First-principles data

| Compound | System | Theory | Remark | Tensile (+) or compressive (−) surface stress along the cell's 3.01 Å axis [N/m] | Diagonal component of the surface stress tensor perpendicular to the 3.01 Å lattice vector (tension taken as positive) [N/m] | Shear surface stress along the 3.01 Å cell edge (absolute value) [N/m] |
|---|---|---|---|---|---|---|
| substrate-free film of 5 cation planes cut parallel to (110) from a halite-type ZnO crystal (Fm-3m) | no adsorbates | r2SCAN+rVV10 | not checked against measurements | -2.16 | 7.24 | 0.01 |